Simulation summary

Compound	System	Method	Remark	Result
bare m-HfO2(-111) surface	recoil ejection of O from the surface, kick along the outward normal to the O atom, which has 3 O-Hf bonds to the surface and lies 0.46 Å below the highest atom, 1.31 nm² cell at 0 K, one trajectory after a recoil of 10.77 eV	r²SCAN molecular dynamics	-	sphere-integrated magnetic moment on the O after 56.74 fs 1.28 Bohr magnetons; sphere-integrated magnetic moment on the O after 71.35 fs 1.32 Bohr magnetons
fluorinated monoclinic ZrO2(001), with 7.5 bridging F per nm²	recoil ejection of O from the surface, kick along the outward normal to the O atom, which has 2 O-Zr bonds to the surface and lies 0.22 Å below the highest atom, 1.07 nm² cell at 0 K, one trajectory after a recoil of 10.43 eV	r²SCAN molecular dynamics	-	sphere-integrated magnetic moment on the O after 65.07 fs 1.35 Bohr magnetons
bare α-Al2O3(0001)	recoil ejection of O from the surface, kick 25° from the outward normal at a random open azimuth to the O atom, which has 3 O-Al bonds to the surface and lies 0.14 Å below the highest atom, 1.37 nm² cell at 0 K, one trajectory after a recoil of 14.09 eV	r²SCAN molecular dynamics	-	sphere-integrated magnetic moment on the O after 44.97 fs 1.15 Bohr magnetons; sphere-integrated magnetic moment on the O after 55.71 fs 1.22 Bohr magnetons; sphere-integrated magnetic moment on the O after 69.5 fs 1.28 Bohr magnetons; sphere-integrated magnetic moment on the O after 86.57 fs 1.29 Bohr magnetons
bare α-MoO3(010)	recoil ejection of O from the surface, kick along the outward normal to the O atom, which has 1 O-Mo bond to the surface and is outermost, 1.29 nm² cell at 0 K, one trajectory after a recoil of 7.439 eV	r²SCAN molecular dynamics	-	sphere-integrated magnetic moment on the O after 6.2 fs 0.74 Bohr magnetons; sphere-integrated magnetic moment on the O after 14.95 fs 1.14 Bohr magnetons; sphere-integrated magnetic moment on the O after 28.15 fs 1.37 Bohr magnetons; sphere-integrated magnetic moment on the O after 45.93 fs 1.50 Bohr magnetons
rearranged form of amorphous SiO2 with OH	recoil ejection of O from the surface, kick along the outward normal to the O atom, which has 2 O-Si bonds to the surface and lies 1.59 Å below the highest atom, 1.45 nm² cell at 0 K, one trajectory after a recoil of 12.58 eV	r²SCAN molecular dynamics	a learned potential made the glass	sphere-integrated magnetic moment on the O after 4.5 fs 0.00 Bohr magnetons; sphere-integrated magnetic moment on the O after 9.73 fs 0.00 Bohr magnetons; sphere-integrated magnetic moment on the O after 15.32 fs 0.44 Bohr magnetons; sphere-integrated magnetic moment on the O after 23.79 fs 1.20 Bohr magnetons; sphere-integrated magnetic moment on the O after 32.79 fs 1.33 Bohr magnetons; sphere-integrated magnetic moment on the O after 44.79 fs 1.43 Bohr magnetons
surface obtained by adding 3.5 O atoms per nm² to bare W(110)	recoil ejection of O from the surface, kick along the outward normal to the O atom, which has 3 O-W bonds to the surface and is outermost, 0.85 nm² cell at 0 K, one trajectory after a recoil of 7.79 eV	r²SCAN molecular dynamics	-	sphere-integrated magnetic moment on the O after 5.76 fs 0.00 Bohr magnetons; sphere-integrated magnetic moment on the O after 12.8 fs 0.00 Bohr magnetons; sphere-integrated magnetic moment on the O after 22.95 fs 1.08 Bohr magnetons; sphere-integrated magnetic moment on the O after 34.67 fs 1.28 Bohr magnetons; sphere-integrated magnetic moment on the O after 52.25 fs 1.38 Bohr magnetons; sphere-integrated magnetic moment on the O after 73.25 fs 1.44 Bohr magnetons